crystal	space group	functional	remark	ω_max(Γ) [1/cm]
WZr2TiSi4	Pm	SevenNet-0 (machine-learned potential)	without LO-TO splitting	382
CdZnSiO4	#51	MACE-MPA-0+D3(BJ) (machine-learned potential)	without LO-TO splitting	875